{"compound": "Ru/o-Hf0.5Zr0.5O2/Ru stack in short circuit ((111)-oriented Pca2_1 film, (0001)-oriented metal)", "system": "6 cation planes thick, ordered alloy, hcp Ru strained to fit the film, abrupt single-domain model, polarization counted from cubic fluorite, polarized from bottom to top, with one added O atom just under cation plane 2 from the bottom (by its place in the cubic fluorite), one per 45 Å², neutral cell", "method": "LDA on r2SCAN+rVV10 geometries", "remark": "not checked against measurements; the defect is spread over several sites", "formation energy of the added O (relative to O2 at 0 K, uncorrected) [eV]": -2.26}